hydroxylated anatase TiO₂(001) surface (4.7 terminal OH/nm²), surface Ti atom (bonded to 6 O; 1.4 Å below the adsorbate-free surface's top heavy atom) beside intact adsorbed HfI4, adsorbate coverage of 0.78 per nm² by r²SCAN ΔSCF on r²SCAN+rVV10 geometries (remark: its lab check passed, but had no case like this; the real surface's full reconstruction is left out; less sure for a transition metal in a compound) -> Ti 2p3/2 XPS shift due to initial-state effects, measured from the substrate's own peak -0.76 eV
bare Ge(100) p(2×2) surface with tilted dimers, Ti atom (in C6H18N3Ti; bonded to 3 N, and to Ge of the surface) of the adsorbed product of the step Ti(NMe2)4 → Ti(NMe2)3* + NMe2*, adsorbate coverage of 0.78 per nm² by r²SCAN ΔSCF on r²SCAN+rVV10 geometries (remark: not checked against measurements; the product may have lower forms; less sure for a transition metal in a compound) -> initial-state part of the Ti 2p3/2 shift (relative to Ti bonded to 4 N in gaseous Ti(NMe2)4) 2.14 eV